First-principles data

compound & system & functional & remark & stable charge with the Fermi level at the VBM of amorphous InGa3Zn2O8 [e] & stable charge with the Fermi level at the CBM of amorphous InGa3Zn2O8 [e] \\
\hline
an O vacancy with added 2 H near the interface of amorphous Al2O3 on amorphous InGa3Zn2O8 & 1.2 Å into the amorphous Al2O3 from interface 1 & hybrid DFT (HSE06) & one site in one model; shallow levels aren't counted; the passivant doesn't stay bonded at the defect; includes a wider rearrangement of the stack; its depth differs with its charge & 4 & 2 \\